First-principles data

fourfold-coordinated vacancy next to Nb and Mg in polar HfO$_2$ at Δμ(O) = −4 eV by VASP (PBEsol, Makov-Payne) -> first-electron trap depth 1.75 eV, defect relaxation energy for the first captured electron 0.888 eV, correlation energy (U) 0.478 eV